Simulation summary

iridium(430) slab [Fm-3m], unreconstructed (110) vicinal
functional: PBEsol
remark: not checked against measurements
workfunction: 5.0 eV
experiment: Ir (fcc, Fm-3m): work function = 5.27 eV

a 5-atom Nb cluster on Cu(100), lowest form found, unreacted with the surface
functional: RPBE
remark: the same calculation in r2SCAN+rVV10 missed its lab check
binding energy per atom relative to isolated adatoms (positive = bound): 1.80 eV
energy cost of splitting off one atom as an isolated adatom: 1.59 eV
formation energy per atom with respect to bulk metal: 1.36 eV
Eb/n relative to isolated gas-phase atoms (positive = bound): 5.03 eV
binding energy relative to separate adsorbed clusters of 3 and 2 atoms (positive if bound): 1.84 eV

OH-terminated α-cristobalite SiO2(101) with 4.9 single Si-OH groups per nm², band of the antisymmetric C-H stretch of CH3 bonded to O (4 modes per cell) at the reacting site after the step O-Hf(OMe)3* + H2S → O-Hf(OMe)2(SH)* + MeOH (earlier: Hf(OMe)4 monomer binds at O-H and loses OMe as MeOH), cell area 1.6 nm²
functional: r2SCAN+rVV10
remark: not checked against measurements; the product may have lower forms
IIR per cell (E ⊥ surface): 29 km/mol

N adatom on the Mo(321) surface with an initial NH areal density of 12.6 nm⁻², surface cell area 1.11 nm²
functional: r2SCAN+rVV10//rev-vdW-DF2
remark: the same calculation in rev-vdW-DF2 missed its lab check on clean surfaces
formation energy referenced to gas-phase NH3 and H2: -0.44 eV
coverage-induced change in adsorption energy from the clean surface (positive if weaker): 0.42 eV

an O vacancy with added NH near the interface of amorphous La2O3 on amorphous SiO2, 0.5 Å into the amorphous La2O3 from interface 1
functional: r2SCAN
remark: one site in one model; a nearby site is lower; a lower state of another sort isn't counted; a lower structure may be missing; the passivant doesn't stay bonded at the defect; includes a wider rearrangement of the stack; an unsure charge correction; its depth differs with its charge; not checked against measurements
binding energy with respect to a gas-phase NH radical (positive when bound) for EF at the valence band edge of amorphous La2O3: 8.59 eV

transition state of the gas-phase reaction Ru(C2H5)Cp(CO)2 + Si(NH2)(OSiH3)3 → Ru(NHSi(OSiH3)3)Cp(CO)2 + C2H6, singlet path, step 1 of 3; second reactant: a molecular model of an amino group on oxide; surface modeled: silicon oxynitride
functional: ωB97X-D3(BJ)
H–C distance (bond formed in the reaction): 1.26 angstrom
MBO(H–C) for the bond formed during the reaction: 0.50

ordered Hf0.5Zr0.5O2 [Pc], aluminum dopant on a hafnium site paired with a nitrogen dopant on an oxygen site, polar orthorhombic phase, Hf and Zr in alternate (001) planes, charge -1, spin 1/2, on the O site with 2 Hf and 1 Zr at a mean 2.11 Å, about C1 symmetry, nucleus: O with 1 Hf at 2.02 Å and 2 Zr at 2.02 to 2.12 Å, 2.9 Å from the atom with the most spin
functional: r2SCAN on HSE06 geometries
remark: this charge is never the stable one
nuclear quadrupole coupling constant of ¹⁷O: -1.01 MHz
Voronoi atomic spin population ρ: 0.018 electrons

ordered In0.5Al0.5P [P-4m2], niobium dopant on an indium site
functional: DD-RSH-CAM
nearest-neighbour Nb–P distance, charge state -1: 2.47 angstrom
displacement of Nb from the lattice site in charge state -1: 0.02 angstrom

gaseous MoCp2Me2, name: bis(cyclopentadienyl)dimethylmolybdenum
functional: G0W0@ωB97X-D3(BJ)//ωB97X-D3(BJ)
remark: not checked against measurements
binding energy of occupied level 13 counted down from the HOMO, degenerate levels counted once: 17.6 eV
binding energy of occupied level 14 counted down from the HOMO, degenerate levels counted once: 18.0 eV
binding energy of occupied level 15 counted down from the HOMO, degenerate levels counted once: 18.4 eV
binding energy of occupied level 16 counted down from the HOMO, degenerate levels counted once: 20.3 eV
binding energy of occupied level 17 counted down from the HOMO, degenerate levels counted once: 20.8 eV
binding energy of occupied level 18 counted down from the HOMO, degenerate levels counted once: 22.7 eV

non-crystalline Ga-Zn oxide of metal composition Ga:Zn = 1:2, O atom (bonded to 2 Ga and 1 Zn; 3.90 Å from the defect) at an O vacancy holding one H (charge -1; as H on metal; the missing O was bonded to 1 Ga and 2 Zn; nearest metals Zn at 1.3 Å, Zn at 2.0 Å, Ga at 2.7 Å, Ga at 3.2 Å and Ga at 3.4 Å)
functional: r2SCAN
remark: such values missed their lab check; a learned potential made the glass; metals trap two of the electrons, and in HSE06 such forms are almost never as stable as charge +1
C_Q (e²qQ/h) of ¹⁷O: 5.11 MHz
EFG asymmetry parameter η: 0.69

argutite (germanium oxide), silicon dopant on a germanium site paired with a missing germanium atom, q = -3, S = 1/2, approximately C1 symmetry
functional: DD-PBE0 on HSE06 geometries
total spin population on the Ge atoms: -0.01 electrons
total spin population on the O atoms: 1.02 electrons
total spin population on the Si atoms: -0.01 electrons

V2N [P-31m], Ag on N's site, the lowest of the inequivalent sites, rich limits set by the pure elements or spontaneous vacancies, ignoring other compounds
functional: optB86b-vdW on r2SCAN geometries
remark: not checked against measurements
dissolution energy of Ag from bulk Ag (V-rich): 5.55 eV
dissolution energy of Ag from bulk Ag (N-rich): 8.83 eV

p(2×1)-O/W(110) (0.5 ML, threefold hollow), Al atom (in C2H6Al; bonded to 2 C, and to 2 O of the surface) of the adsorbed product of the step AlMe3 → AlMe2* + Me*, surface coverage 0.88 nm⁻²
functional: r2SCAN+rVV10
remark: the product may have lower forms
r(Al-C): 1.95 angstrom
d_min(Al_ads–O_surf): 1.89 angstrom
maximum bond length r_max(Al–O_surf): 1.91 angstrom
vertical offset Δz from the highest non-H atom of the pre-adsorption surface: 1.5 angstrom

α-aluminium oxide, fluorine dopant on an oxygen site paired with a hafnium dopant on an aluminum site, charge -1, spin 1/2, about C1 symmetry, nucleus: F with 1 Al at 1.76 Å and 1 Hf at 2.11 Å, part of the defect, 2.11 Å from the atom with the most spin
functional: HSE06
remark: in a test radical the isotropic part was over 25% off the all-electron value
Fermi contact hyperfine constant for ¹⁹F: 73.9 MHz
¹⁹F dipolar hyperfine coupling T (A∥ = A_iso + 2T): 64.5 MHz

freestanding (0001)-oriented α-Al2O3 (corundum structure, R-3c) film 7 cation layers thick, Miller-indexed on a 4.8 × 4.8 × 13.0 Å cell, 2×2 surface supercell, no adsorbates, 1 In replacing Al per 78 Å² cell in the first subsurface cation layer
functional: LDA on r2SCAN+rVV10 geometries
remark: not checked against measurements
solution energy (taking up bixbyite In2O3 and giving off corundum): 1.108 eV per In
doping-induced shift of the dopant-side vacuum level relative to the far-side vacuum level: -0.10 eV

non-crystalline Ga-Zn oxide of metal composition Ga:Zn = 5:1, O atom (neighbours Ga at 1.86 Å (which has 4 O), Ga at 1.87 Å (5 O), Ga at 1.87 Å (5 O)), quenched sample no. 1, free of defects, convolved with a 1 eV broadening function, energies calibrated on the observed peak of ZnO
functional: LAK with a full core hole on r2SCAN geometries
remark: such values missed their lab check; a learned potential made the glass
rising-edge energy at 0.25 Mb in the O K-edge absorption spectrum: 533.38 eV
O K-edge XAS centroid (528–548 eV): 538.84 eV
E_peak (O K-edge XAS, peak 1 of 3): 535.5 eV
E_peak (O K-edge XAS, 2nd of 3 peaks): 538.2 eV
photon energy at the 3rd of 3 O K-edge absorption maxima: 545.0 eV

polar Pca2₁ HfO2 containing La on 6.25% of cation sites together with compensating O-site vacancies on 1.56% of O sites, (001) film, -3% biaxial strain, Hf30La2O63 SQS cell, homogeneous polarization switching with polar and spacer layers interchanged
functional: HSE06 on r2SCAN+rVV10 geometries
remark: not checked against measurements
polarization reversal barrier: 77.6 meV per formula unit

gallium(III) nitride, boron dopant on a gallium site paired with a manganese dopant on a gallium site, charge 0, C1 symmetry, local vibrational mode: the 6th highest of 9, in a phonon gap
functional: r2SCAN
remark: its lab check passed, but had no case like this
harmonic wavenumber ν̃: 465 1/cm
mode wavenumber in the harmonic approximation (defect B as B-10 rather than B-11): 469 1/cm

beta-Si3N4 [P63/m], Al on Si's site next to Ti on Si's site, charge -1, atom: Ti with 4 N at 1.83 to 1.90 Å, part of the defect
functional: r2SCAN ΔSCF
remark: such values missed their lab check, which had only other elements
ΔEB(Ti 2p) relative to Ti_Si (q = 0): -0.69 eV
Ti 2p initial-state CLS vs. Ti_Si (q = 0): -0.76 eV
final-state contribution to the Ti 2p core-level shift relative to Ti on the Si site in charge state 0: 0.07 eV

interstitial C near the interface of Al2O3 on 4H-SiC(0001), 3.1 Å into the amorphous Al2O3 from interface 1, the Si face, (0001), of 4H-SiC against Al2O3, bonded to 1 Al + 2 O at charge +2, bonded to 4 Al at charge -4, Fermi level at the VBM of 4H-SiC, against graphite
functional: HSE06
remark: one site in one model; includes a wider rearrangement of the stack; the defect moves or rebonds away from this site; its depth differs with its charge; not checked against measurements
defect formation energy in charge state -3: 9.19 eV

rhombohedral lanthanum aluminum oxide, tungsten dopant on an aluminum site
functional: DD-RSH-CAM
zero-phonon line for hole capture in charge state +2: 3.54 eV
Franck–Condon shift for hole capture at charge +2: 1.13 eV
average phonon energy for hole capture in charge state +2: 90 meV
lower bound on the HR factor for hole capture at charge +2: 12.6
classical barrier height Eb for nonradiative h⁺ capture at q = +2: 1.29 eV
emission peak energy for radiative hole capture in charge state +2: 2.41 eV

non-crystalline In-Ga oxide of metal composition In:Ga = 1:2, O atom (bonded to 2 In and 2 Ga; 3.90 Å from the defect) at interstitial H (charge +1; as a hydroxyl; nearest metals Ga at 2.6 Å, Ga at 2.6 Å, Ga at 2.7 Å, Ga at 3.1 Å and In at 3.3 Å)
functional: r2SCAN
remark: not checked against measurements; a learned potential made the glass; includes a lasting rearrangement of the glass; without the cell's charged background, about 0.2 eV higher per unit of positive charge; with the core hole its sign may differ
ΔEB(O 1s, initial state) with respect to the pristine-film O average: 0.31 eV
initial-state contribution to the O 1s binding energy shift, referenced to the same atom with no defect present: 0.07 eV

polar o-phase HfO2 (Pca2_1) doped with Ca on 3.12% of cation sites, with 1.56% of the O sites vacant for charge compensation and a further 1.56% vacant uncompensated, unstressed, one Hf31CaO62 special quasi-random structure, single-domain, long axis labelled 1, positive 3 along the polarization relative to the fluorite parent phase
functional: LDA
remark: not checked against measurements
stiffness tensor element c44: 89 GPa
stiffness tensor element c55: 92 GPa
stiffness tensor element c66: 127 GPa

H elimination from adsorbed cyclo[CHCHCHCHCHCHCHCH] to cyclo[CCHCHCHCHCHCHCH]* and H* on the η2-CuAl(001) surface terminated by both Al and Cu (axes b < c < a)
functional: harmonic transition-state theory on optB88-vdW//rev-vdW-DF2
remark: the same calculation in rev-vdW-DF2 missed its lab check on barriers; a much lower path may exist
log10 of the forward rate coefficient in s⁻¹ at 200 °C: -4.4
log10 of the forward rate coefficient in s⁻¹ at 300 °C: -1.3
log10 of the forward rate coefficient in s⁻¹ at 400 °C: 0.9
log10 of the reverse reaction rate per site in s⁻¹ at unit coverages and 300 °C: 2.2
log₁₀ of the surface reaction probability per collision from the gas phase at 300 °C: 0.0

reaction of the F⁻ anion with Si(GeH3)(OH)2–GeH3 (model compound for SiGe) that cleaves the Si–Ge linkage in water, microsolvated with 1 extra H2O, 1 mol·L⁻¹ etchant, associative (via adduct)
functional: ωB97M-V/SMD//B3LYP-D4
remark: this method missed its lab check; with so few waters the separated reactants lie too high, so the etchant seems too reactive
complexation free energy at 25 °C (reactant complex minus separated reactants): -12.8 kJ/mol
activation free energy from the separated reactants to the first transition state (Si–F bond formation) at 25 °C: 6.3 kJ/mol
G_rel of the 1st intermediate (adduct, T = 25 °C, referenced to separated reactants): -20.5 kJ/mol
free energy of the second transition state (Si–Ge bond breaking) relative to the isolated reactants at 25 °C: -18.2 kJ/mol
ΔG(IM2) relative to isolated reactants (bond cleaved, new group on central atom, T = 25 °C): -37.2 kJ/mol
G(TS3, H transfer) − G(isolated reactants) at 25 °C: -19.8 kJ/mol

3R-molybdenum(IV) sulfide, bromine dopant on a sulfur site, Wyckoff 3a site, 3-fold coordinated by Mo, mean neighbour distance 2.40 Å
functional: r2SCAN+rVV10 with HSE06 band edges
remark: a charge may not be stable; this method missed its lab check
trap level Et − Ev (0/−1): 1.37 eV
trap depth Ec − Et (0/−1): 0.06 eV

Ir atom dissolved interstitially in amorphous La2Hf2O7, charge -1 e, most stable site in each amorphous cell, cell-averaged
functional: r2SCAN
remark: a learned potential made the glass
net Bader charge of Ir: -0.54 e
net spin magnetization: 0.0 Bohr magnetons

gaseous Pt(CH3)I(CO)2
functional: ωB97X-D3(BJ)
dipole moment: 3.72 D

reaction RhO(Cp)* → RhO* + (Cp)* on Rh(100)
functional: harmonic transition-state theory on rev-vdW-DF2
remark: this method missed its lab check on barriers
log10 of the reverse reaction rate per site in s⁻¹ at unit coverages and 300 °C: 4.9

polar orthorhombic (Pca21) HfO2 with Al on 6.25% of the cation sites and Mo on 3.12% of the cation sites, unstressed, one Hf29Al2MoO64 special quasi-random structure, single-domain, long axis labelled 1, positive 3 along the polarization relative to the fluorite parent phase
functional: PBEsol
remark: not checked against measurements
stiffness tensor element c44: 84 GPa
stiffness tensor element c55: 74 GPa
stiffness tensor element c66: 115 GPa

interstitial hydrogen near the interface between Al2O3 and Ge(001), 5.8 Å into the amorphous Al2O3 from interface 2, the lower (001) face of Ge against Al2O3, bonded to 1 O at charge +1, bonded to 2 Al at charge -1
functional: r2SCAN
remark: one site in one model; one charge is only metastable; includes a wider rearrangement of the stack; its depth differs with its charge; the same calculation in HSE06 missed its lab check
(+1/-1) charge transition level above the Ge VBM: 1.45 eV

Ni2Al3 [P-3m1], dissolved Sb, rich limits set by the pure elements or spontaneous vacancies, ignoring other compounds
functional: optB86b-vdW on r2SCAN geometries
remark: the same calculation in r2SCAN missed its lab check; this route is in doubt
activation energy for Al-vacancy-mediated diffusion at equilibrium under Ni-rich conditions, referenced to the most stable site: 2.41 eV
Q (V_Al mechanism, equilibrium, Al-rich, from the most stable site): 3.44 eV